First-principles data

Q: What does HSE06 give for Cs$_4$AuHCl$_2$ in #10?
A: The lattice constant a is 8.636 Å, the lattice constant b is 4.967 Å and the lattice constant c is 8.633 Å.

Q: What does PBEsol give for LaCu$_2$Sb$_2$ in #67?
A: The lattice constant a is 6.495 Å, the lattice constant b is 6.561 Å and the lattice constant c is 9.958 Å.

Q: What does HSE06 give for Mg3CdZn2Te6 in P1?
A: The lattice constant a is 4.497 Å, the lattice constant b is 9.027 Å and the lattice constant c is 10.10 Å.

Task: estimate the r2SCAN result for trigonal Ti$_2$C in #166.
Answer: lattice constant a 3.079 Å and lattice constant c 14.46 Å

Task: estimate the r2SCAN result for Fe substituting for Sn in SnPtS$_2$Se$_2$ in #5 (substituted fraction x = 1/4).
Answer: lattice constant a 8.422 Å, lattice constant b 8.264 Å, lattice constant c 5.010 Å, mean distance from the doped site to its 6 nearest neighbours 2.635 Å and change in volume per atom -4.549 %

Task: estimate the PBEsol result for Al substituting for Cr in BaCrS$_3$ in #194 (substituted fraction x = 1/6).
Answer: lattice constant a 6.562 Å, lattice constant c 5.572 Å, mean distance from the doped site to its 6 nearest neighbours 2.405 Å and change in volume per atom 1.046 %

Task: estimate the rVV10 result for Hg substituting for Sb (next to 3 Se and 3 Te) in Sb2Se2Te in R3m (1 in 14).
Answer: lattice constant a 4.204 Å, mean distance from the doped site to its 6 nearest neighbours 3.101 Å and change in volume per atom -0.540 %

Q: What does r2SCAN give for IrNi$_3$CuAl$_5$ in #99?
A: The lattice constant a is 2.913 Å and the lattice constant c is 14.53 Å.

Q: What does HSE06 give for Sn substituting for Bi in RbK2BiI6 in R3 (1 in 4)?
A: The lattice constant a is 8.772 Å, the lattice constant c is 22.90 Å, the mean distance from the doped site to its 6 nearest neighbours is 3.027 Å and the change in volume per atom is -0.506 %.

Q: What does r2SCAN give for La4PoTe3 in Pm-3m?
A: The lattice constant a is 6.533 Å.

Task: estimate the r2SCAN result for TiRh4Zn2Ga in P4/mmm.
Answer: lattice constant a 4.241 Å, lattice constant c 6.054 Å, density 10.07 g/cm³, mean distance to the nearest neighbour 2.599 Å and mean distance from Zn to its 8 nearest neighbours 2.605 Å

Q: What does HSE06 give for K2PbSSe in P-1?
A: The lattice constant a is 4.365 Å, the lattice constant b is 9.123 Å and the lattice constant c is 9.588 Å.